At the PBE level, CaS3 (calcium trisulfide) (No. 25) shows an E_f of -0.82 eV/atom.